Simulation summary

Pb₂P₂S₆(110) surface in P2₁/c, monoclinic | r²SCAN | ionization energy: 6.12 eV
SiC in I4̄3d, cubic | r²SCAN | magnetic moment: 0.00 μB/atom
Ge₃I₄Br₂ in Fdd2, orthorhombic | r²SCAN+rVV10 | density: 4.79 g/cm3 | signed distance to the hull of all other phases (positive above): 22 meV/atom | energy of cohesion: 2.70 eV atom⁻¹
K₂PtC₂ in P3̄m1, trigonal | the study of doping limits (r²SCAN, against HSE06's band edges) | p-type Fermi-level pinning energy above the valence-band maximum: 0.50 eV | n-type dopability limit below the conduction-band minimum (CBM): -1.06 eV
Ba₄In₂Te₂S₅ in P4/mbm, tetragonal | r²SCAN+rVV10 | density: 5.13 g/cm3 | signed distance to the hull of all other phases (positive above): -26 meV/atom | energy of cohesion: 4.46 eV atom⁻¹
Y₃HfSn₈ in P1̄, triclinic | r²SCAN | compression modulus: 69 GPa
rock-salt LaAs in Fm-3m, (100) surface | r²SCAN+rVV10 | work function φ: 3.85 eV
Ru₂Ta₃O₁₀ in P4₂/mnm, tetragonal | r²SCANh | formation energy per atom: -2.46 eV atom⁻¹
Ba₂GaV₂O₉ in P2₁/m, monoclinic | r²SCAN+U | shear modulus G: 31 GPa | Young modulus: 78 GPa
ordered Sr₀.₅Ca₀.₅Er₃Ir₇Si₇ in P4mm, tetragonal | r²SCAN | signed distance to the hull of all other phases (positive above): 5 meV/atom | Fermi-level density of states: 0.33 per eV per atom
KSr2La2BiCu3O10 in P-1 | r²SCAN | largest site-resolved magnetic moment: 0.51 μ_B | net magnetization: 0.00 T
RbSc₂Hf₂N₅ in R3̄m, rhombohedral | r²SCAN | formation energy per atom: -1.80 eV atom⁻¹
GaAl₂Te₃ in C2/m, monoclinic, Sb dopant on a Te site | the study of a defect (r²SCAN+rVV10, along one configuration coordinate) | acceptor emission bandwidth at RT: 0.30 eV | defect Huang-Rhys factor S: 14.1
CaAg₆O₈ in Fm3̄m, cubic | r²SCAN | compression modulus: 110 GPa
ZnGa₅HfN₇ in P1, triclinic | r²SCAN | formation energy per atom: -0.73 eV atom⁻¹
Li₂TaGa in P4mm, tetragonal | r²SCAN | cell volume per atom: 16.4 Å³ per atom
SrBi2O6 in P-31m, (0001) surface | r²SCAN (remark: perhaps lowered by a distortion) | surface energy σ: 1.48 J/m2
TiMo₂In₂C₂ in P6₃/mmc, hexagonal | r²SCAN | compression modulus: 166 GPa
YMg₅(010) surface in P2₁/m, monoclinic | r²SCAN | surface energy σ: 0.82 J/m2
Y₂V₂O₇ in Fd3̄m, cubic | r²SCAN | cell volume per atom: 11.3 Å³ per atom
Zr₆Sn₂C in Fm3̄m, cubic | GGA-PBEsol | density: 7.40 g/cm3 | signed distance to the hull of all other phases (positive above): 75 meV/atom | Fermi-level density of states: 0.46 per eV per atom
GeSi2 in Imma | HSE | calculated min. direct gap: 1.52 eV | calculated band gap in the presence of spin-orbit coupling: 0.96 eV
Li₂SnF₆ in P3̄1m, trigonal | r²SCAN+rVV10 | minimum eigenvalue of the hole effective-mass tensor: 6.53 mₑ | maximum eigenvalue of the hole effective-mass tensor: 16.97 mₑ | absolute VBM offset between spin channels: 0.00 eV | energy separation to the next band at the valence band maximum: 0.20 eV
chalcopyrite ZnGeP2 in I-42d | HSE | calculated min. direct gap: 2.06 eV | calculated band gap in the presence of spin-orbit coupling: 1.92 eV | density: 4.13 g/cm3 | signed distance to the hull of all other phases (positive above): -36 meV/atom; vs expt.: smallest direct gap = 2.37 eV (chalcopyrite, 300 K, A transition, pseudodirect material), band gap = 2.2 eV, density = 4.17 g/cm³ (chalcopyrite)
YSnS2I in Pnma | r²SCAN+rVV10 | compression modulus: 21 GPa
SrLa₂Ga₂O₇(115) surface in Ama2, orthorhombic | r²SCAN | surface energy σ: 1.30 J/m2
chalcopyrite BeSiAs₂ in I4̄2d, tetragonal | r²SCAN | electronic contribution to the dielectric constant from r2SCAN: 9.62
Ta₃BeB₅(110) surface in Amm2, orthorhombic | r²SCAN | surface energy σ: 2.43 J/m2
Ir₂HgAs₂ in I4/mmm, tetragonal | r²SCAN | cell volume per atom: 24.3 Å³ per atom
CsScO2 in P4/nmm | r²SCAN+rVV10 | calculated min. direct gap: 4.05 eV
ordered Cd₀.₂₅Zn₀.₇₅O in P4̄3m, cubic | HSE | cell volume per atom: 12.9 Å³ per atom
Ge11Si5O32 in P-4 | r²SCAN, without spin-orbit coupling, over all directions | electron effective mass: 0.55 mₑ